Computed values

Compound	Case	Theory	Remark	Minimum nonbonded H(ads)···Cl(surf) distance [Å]	Largest change in Zr-C bond length on adsorption [Å]	Largest change in Zr-N bond length on adsorption [Å]	Largest change in C-N bond length on adsorption [Å]
ZrCp(NMe2)3 adsorbed on Si(111), with one Cl on each top Si atom	molecular adsorption, coverage 0.87 nm⁻²	r²SCAN+rVV10	the gap nearly closes, so it's sensitive to the cell and method	2.82	-0.071	0.014	0.010